rock-salt TaC [Fm-3m] by optB88-vdW => density of states N(E) averaged over approximately E$_F$ ± 0.2 eV 0.316 states/eV per atom, average v$_F$ 9.479 10⁵ m/s
rhombohedral Mg$_2$S$_4$TeZn$_3$ [R3m, #160], +1.5% biaxial strain in (0001), no Poisson relaxation by r2SCAN => lowest zone-centre optic mode frequency (negative when imaginary) 32.87 1/cm
orthorhombic AsGaIn$_3$Sb$_3$ [Pmm2, #25] by PBEsol => Voigt–Reuss–Hill shear modulus 22.63 GPa, Hill Young's modulus E$_H$ 58.44 GPa, Poisson's ratio ν$_H$ in the Hill approximation 0.291, empirically estimated Vickers hardness 3.417 GPa, polycrystalline longitudinal sound velocity 3.686 km/s, S-wave velocity of the polycrystalline material 2.000 km/s
BaSrO4 [Cmmm] by r2SCAN (remark: doubtful: the cell and its end members may not have kept one structure) => energy relative to the composition-weighted average of BaO$_2$ and SrO$_2$ in their I4/mmm forms 33.21 meV atom⁻¹
rhombohedral GaInSe$_2$ [R3m, #160] by LDA => average electron effective mass 0.07 m_0
LaPtZn [P-6m2] by OFR2 => calculated bandgap 0.00 eV
trigonal AsMg$_2$PSr [P3m1, #156], in the CaMg$_2$PAs lattice by GLLB-SC => calculated minimum direct band gap 3.441 eV
monoclinic BeMgSe$_2$Te$_4$Zn$_4$ [Cm, #8] by HSE06 => average electron effective mass 0.16 m_0
tetragonal Li$_2$Se$_4$SiZn [I$\bar{4}$, #82], in the Li$_2$CdSiSe$_4$ lattice by r2SCAN50 => calculated minimum direct band gap 6.160 eV
CdZn3Te4 [R3m] by GW (G₀W₀@r2SCAN) => calculated minimum direct band gap 2.154 eV
tetragonal Pd$_6$SbTa [P4/mmm, #123] by r2SCAN => formation enthalpy -0.40 eV atom⁻¹
triclinic Al$_2$Ge$_4$O$_{11}$ [P$\bar{1}$, #2] by SCAN+rVV10 => average electron effective mass 0.42 m_0